Compound, Space group, Theory, Remark, Highest optical phonon frequency at Γ [1/cm]
tetragonal BaRu₂C₂, #139, AM05, without LO-TO splitting, 547